Computed values

- amorphous InGaZnO4 of low density (5.53 g/cm³), In atom (neighbours O at 2.12, 2.14, 2.16, 2.17 and 2.32 Å; nearest metal Zn at 3.07 Å; 5.14 Å from the defect) at an O vacancy with one H 2.6 Å away (charge 0; as H on metal; the missing O was bonded to 4 In; the metals nearest to the vacant site are In at 2.1 Å, In at 2.2 Å, In at 2.6 Å, In at 2.7 Å and Ga at 3.6 Å): LAK on r²SCAN geometries (remark: not checked against measurements; a learned potential made the glass; the isotropic part lacks core polarization; this form is never the stable one in HSE06) isotropic ¹¹⁵In hyperfine coupling 8.2 MHz, principal ¹¹⁵In hyperfine value (smallest in size) 7.6 MHz, principal ¹¹⁵In hyperfine value (middle in size) 7.9 MHz, principal ¹¹⁵In hyperfine value (largest in size) 9.1 MHz
- amorphous In-Ga oxide (In:Ga = 1:5), In atom (neighbours O at 2.11, 2.14, 2.16 and 2.19 Å; H at 2.33 Å; nearest metal Ga at 2.85 Å; 2.17 Å from the defect) with the most spin in its sphere at an O vacancy with one H 2.8 Å away (charge 0; as H on metal; the missing O was bonded to 1 In and 2 Ga; the metals nearest to the vacant site are Ga at 2.1 Å, In at 2.2 Å, Ga at 2.6 Å, In at 2.8 Å and Ga at 3.2 Å): HSE06 on r²SCAN geometries (remark: not checked against measurements; a learned potential made the glass; this method's Ga and In couplings were 30 to 70% too small in two measured radicals; the isotropic part lacks core polarization; this form is never the stable one in HSE06) isotropic ¹¹⁵In hyperfine coupling 4762 MHz, principal ¹¹⁵In hyperfine value (smallest in size) 4679 MHz, principal ¹¹⁵In hyperfine value (middle in size) 4687 MHz, principal ¹¹⁵In hyperfine value (largest in size) 4919 MHz